Calculated properties

r²SCANh+SOC predicts that Na3Sr3Zn3Bi2As in Imm2 has an energy of mixing from NaSrZnBi and NaSrZnAs in the F-43m structure of -6.809 meV/atom.